Computed values

1. IrPO4 (Cmcm): r2SCAN rigidity modulus 77 GPa, E 197 GPa
2. YScBe7 (R-3m): r2SCAN rigidity modulus 78 GPa, E 185 GPa
3. LaAs2P3 (P21/m): r2SCAN rigidity modulus 29 GPa, E 72 GPa
4. Zr4GaSb (P-6m2): r2SCAN rigidity modulus 60 GPa, E 153 GPa
5. Cs8Ga27As19 (R3): r2SCAN+rVV10 rigidity modulus 41 GPa, E 98 GPa
6. SiI2 (Pnma): r2SCAN+rVV10 rigidity modulus 8 GPa, E 20 GPa
7. MgInAl2AsSe4 (P1): r2SCAN+rVV10 rigidity modulus 22 GPa, E 55 GPa
8. MgRhCuSn (F-43m): r2SCAN rigidity modulus 38 GPa, E 103 GPa
9. W2B2C (P63/mmc): r2SCAN rigidity modulus 286 GPa, E 677 GPa
10. TlCa5Co2(SeO3)8 (P2/c): r2SCAN+U rigidity modulus 11 GPa, E 32 GPa
11. AlSiTe3 (P-31m): r2SCAN+rVV10 rigidity modulus 18 GPa, E 45 GPa
12. monoclinic Lu2O3 (C2/m): r2SCAN rigidity modulus 77 GPa, E 202 GPa; vs experiment: Lu2O3 (Ia-3): Young's modulus 204 GPa; Lu2O3 (Mn2O3 type, Ia-3): shear modulus 69.31 GPa (polycrystal, 293 K, 96% dense, resonance)
13. HgHf2S4 (P-3m1): r2SCAN rigidity modulus 14 GPa, E 35 GPa
14. Ba5Ir2O12 (R-3m): r2SCAN rigidity modulus 39 GPa, E 100 GPa
15. Y11Ni60C6 (Im-3m): r2SCAN rigidity modulus 56 GPa, E 151 GPa
16. TaCrMnSi6 (I4mm): r2SCAN rigidity modulus 153 GPa, E 361 GPa